Computed values

We ran HSE06+D3 on orthorhombic LuScS2BrCl in Pmm2, No. 25 and found that its V/N is 26.5 Å^3/atom.
We ran MS2 on cubic LiNbOsPb in F-43m, No. 216 and found that its hole effective mass (harmonic mean over directions) is 0.475 m0.
When trigonal Tl2Se in P-3m1, No. 164 is calculated with vdW-DF3-opt1, the V/N is 31.3 Å^3/atom.
When chalcopyrite MgSiAs2 (-0.8% biaxial strain parallel to (100)) is calculated with DFT-r2SCAN, the lowest optical phonon frequency at Γ (imaginary shown as negative) is 84.63 cm⁻¹, the directionally averaged lattice thermal conductivity κ_L at 300 K is 20.57 W m-1 K-1, the basal-plane (⊥ c) lattice thermal conductivity at T = 300 K is 20.62 W m-1 K-1, the κ_L,c(300 K) is 20.46 W m-1 K-1 and the directionally averaged lattice thermal conductivity at 300 K without isotope scattering is 20.81 W m-1 K-1.
We ran HISS+SOC on trigonal SrNiSeO6 in P312, No. 149 and found that its V/N is 11.9 Å^3/atom.
When monoclinic PbGeSi6 in Cm, No. 8 is calculated with DFT-r2SCAN, the mean bond length between the Pb site and its 4 nearest neighbours is 2.596 angstrom.
We ran DFT-r2SCAN on cubic Ti3Ge in Pm-3n, No. 223 and found that its mean density of states in a window of roughly ±0.2 eV centred on E_F is 1.429 states/eV per atom.
When orthorhombic YMoO3 in Pnma, No. 62 is calculated with DFT-r2SCAN (remark: not the ground state), the V/N is 12.3 Å^3/atom.
When TaPd2Al in P4/mmm (+2% biaxial strain in the (001) plane) is calculated with DFT-HSE06 (remark: without LO-TO splitting), the top zone-centre optical mode is 280 cm⁻¹.
When Zn3Si in P63/mmc is calculated with DFT-HSE06, the mean density of states in a window of roughly ±0.2 eV centred on E_F is 0.321 states/eV per atom.
When monoclinic ordered PbSe0.75S1.25 in Cm, No. 8 is calculated with PET-OMat-S (machine-learned potential), the ΔE_f is 0.01 eV/atom.
When orthorhombic LaScN2 in Cmmm, No. 65 is calculated with DFT-HSE06, the theoretical E_g is 0.30 eV.
When rhombohedral ZnHOF in R3m, No. 160 (starting from the R3m structure) is calculated with DFT-r2SCAN, the ΔE_f is -1.80 eV/atom.
We ran DFT-r2SCAN on cubic BeTe in F-43m, No. 216 (under uniaxial strain of -1.5% in the [110] direction) and found that its theoretical direct gap E_g,dir is 3.848 eV. In experiments on unstrained BeTe (zinc blende, F-43m), the smallest direct gap is 4.1 eV (300 K, optical reflection).
We ran DFT-PBEsol on rhombohedral LiFeZr2O6 in R3, No. 146 and found that its second-order elastic constant C44 is 46.15 GPa, its maximum atom-resolved spin moment is 3.881 μ_B, its isotropic Poisson ratio (VRH) is 0.317, its v_L (polycrystal) is 6.478 km s⁻¹, its transverse elastic wave velocity in the polycrystal is 3.355 km s⁻¹ and its Debye temperature from elastic constants is 497.3 K.
We ran DFT-HSE06 on rhombohedral CuScTe2 in R3m, No. 160 (remark: without LO-TO splitting) and found that its top zone-centre optical mode is 295 cm⁻¹.